First-principles data

transition-state theory on r²SCAN+rVV10 predicts that the reaction SiH2Cl2(g) → SiHCl2* + H* (dissociative adsorption; SiHCl2 goes to the Ge atom and H to the Ga atom) at the two atoms of one dimer (bare Ge and bare Ga) on clean Ge(001)-2×1 (2.56 nm² cell) (remark: this method missed its lab check on barriers; a lower path may exist) has a log10(rate/s⁻¹) per free site from the gas at 1 Torr, 300 °C of -0.9, a log10(rate/s⁻¹) per free site from the gas at 1 Torr, 400 °C of -0.5, a log10(rate/s⁻¹) per free site from the gas at 1 Torr, 500 °C of -0.3, a log10(k/s⁻¹) from the adsorbed state at 300 °C of 5.7, a log10(k/s⁻¹) from the adsorbed state at 400 °C of 6.6 and a log10(k/s⁻¹) from the adsorbed state at 500 °C of 7.3.
PBEsol on HSE06 geometries gives the complex formed by Hf-site Si and O-site F in baddeleyite-type HfO2 (charge 0, spin 1/2, on the O site with 3 Hf at a mean 2.08 Å, about C1 symmetry) a total spin population on the F atoms of 0.05 electrons, a total spin population on the Hf atoms of 0.07 electrons, a total spin population on the O atoms of 0.34 electrons and a total spin population on the Si atoms of 0.55 electrons.
HSE06 ΔSCF on r²SCAN+rVV10 geometries gives a C atom (bonded to 3 F and C; C-F 1.33 to 1.35 Å, C-C 1.55 Å) of intact adsorbed hexafluoroacetylacetone (enol) on bare (010) β-Ga2O3 (coverage 0.73 per nm²) (remark: its lab check passed, but had no case like this; the surface is metastable, as it has a lower form; at best metastable, as a reacted form is lower; a bond of the surface opens) a BE(C 1s) relative to E_vac of the surface prior to adsorption (single-line experimental calibration) of 298.04 eV.
transition-state theory on RPBE with r²SCAN+rVV10's prefactor predicts that an isolated palladium adatom on a two-layer pseudomorphic palladium film on the (110) surface of molybdenum (remark: not checked against measurements; the adatom is partly embedded, or the surface buckles under it; probably depends on the cell's size; the added element's arrangement is assumed) has an adatom hop rate per path along the easy diffusion direction at 25 °C of 580000 s⁻¹, an adatom hop rate per path along the easy diffusion direction at 100 °C of 1.3e+07 s⁻¹, an adatom hop rate per path along the easy diffusion direction at 250 °C of 4.3e+08 s⁻¹ and an adatom hop rate per path along the easy diffusion direction at 400 °C of 3.1e+09 s⁻¹.